Calculated properties

Crystal; Case; Method; Remark; Stable charge across the gap of Si [e]
O3≡Si• dangling bond near the SiO₂/Si(111) interface; 4.8 Å from interface 2 on the amorphous SiO₂ side; r2SCAN; "one site in one model; shallow levels aren't counted"; 0.00